Ti3Au2Al3 [Pmmm] was studied in r²SCAN, where its resistivity times mean free path along worst axis equals 43.9 ×10⁻¹⁶ Ω m². La2IrGe3 [Fmmm] was studied in r²SCAN, where its resistivity times mean free path along worst axis equals 58.3 ×10⁻¹⁶ Ω m².